Calculated properties

1. TiCu2Al in P4/mmm: SCAN net magnetic moment μ 0.24 μ_B/atom
2. zirconium tin selenide (ZrSnSe₄) in I4̄: GLLB-SC electron effective mass m* 0.61 m_0
3. barium strontium magnesium selenide (Ba₂SrMgSe₄) in P2/m: BEEF-vdW (remark: doubtful: it includes the strain energy of another functional's geometry) formation enthalpy -1.82 eV atom⁻¹
4. Hf₂ZrTaW₄Si₄ in Amm2, superlattice with 1/1 periodicity: HSE06 theoretical VBM–CBM gap 0.00 eV
5. strontium magnesium indium oxide (SrMg₂InO) in P4/mmm: PBEsol formation enthalpy -1.04 eV atom⁻¹
6. hafnium nickel silicide (HfNi₂Si₂) in I4/mmm: RPA@r2SCAN formation enthalpy -0.65 eV atom⁻¹
7. Zr-V-Pt-Ga compound ZrVPt₄Ga₂ in P3̄m1, superlattice with 2/2 periodicity: r2SCAN Debye temperature (elastic) 251.5 K
8. ZnInAsS in R3m: HSE06 volume 24.5 A^3/atom
9. La-Cu-Hg-Au compound LaCuHgAu in Amm2, superlattice with 1/1 periodicity: PET-MAD-S 1.6 (machine-learned potential) formation enthalpy -0.40 eV atom⁻¹
10. Ba-Mg-Ag compound BaMg₃Ag₂ in P6/mmm: r2SCAN volume 25.5 A^3/atom
11. W-Rh-Ag compound W₂RhAg in P4/mmm: rVV10 density of states N(E) averaged over approximately EF ± 0.4 eV 0.845 states/eV per atom
12. calcium lanthanum copper germanide (CaLaCu₂Ge₄) in Amm2: r2SCAN density of states N(E) averaged over approximately EF ± 0.4 eV 0.311 states/eV per atom
13. calcium platinum silicide (CaPtSi) in P4/nmm: HSE06 theoretical VBM–CBM gap 0.00 eV
14. Sn₄S₅Se₂Te in P3m1: rev-vdW-DF2 volume 24.8 A^3/atom
15. MoCr5AlGa in Pmm2, 1 + 1 superlattice: r2SCAN formation enthalpy 0.12 eV atom⁻¹
16. platinum diselenide (PtSe₂) in Pa3̄: WC density of states N(E) averaged over approximately EF ± 0.4 eV 0.592 states/eV per atom
17. Co-Pt-Al-Ga compound Co₄Pt₂Al₃Ga₃ in Pmmm, superlattice with 1/1 periodicity: PBEsol formation enthalpy -0.56 eV atom⁻¹
18. Fe-Co-Ni compound FeCoNi₂ in P4/mmm: PBEsol density of states N(E) averaged over approximately EF ± 0.4 eV 0.841 states/eV per atom, spin polarisation in the vicinity of the Fermi level -44.44 %, highest spin magnetic moment among all atomic sites 2.697 μB
19. La₂Pd₂Ga₄SiGe in Pmm2, superlattice with 1/1 periodicity: PBEsol density of states N(E) averaged over approximately EF ± 0.4 eV 0.274 states/eV per atom
20. La2VWN4 in Pmma, 2 + 2 superlattice: HISS theoretical VBM–CBM gap 0.00 eV
21. zinc tin telluride (ZnSnTe₂) in R3̄m, superlattice with 1/1 periodicity: PBEsol density of states N(E) averaged over approximately EF ± 0.4 eV 0.306 states/eV per atom
22. cobalt gallium germanide (Co₂GaGe) in Fm3̄m: PBEsol net magnetic moment μ 0.29 μ_B/atom
23. HfZrTi2Te8 in P2/m, 2 + 2 superlattice: HSE06+D3(BJ) theoretical VBM–CBM gap 0.00 eV
24. manganese nickel nitride (MnNiN) in P2₁2₁2, superlattice with 2/2 periodicity: PBEsol density ρ 7.651 g/cm3, mean NN distance 1.875 angstrom, unit-cell parameter a 4.294 angstrom, unit-cell edge length b 4.677 angstrom, c-axis length 5.517 angstrom, average distance from Mn to its 3 nearest neighbors 1.883 angstrom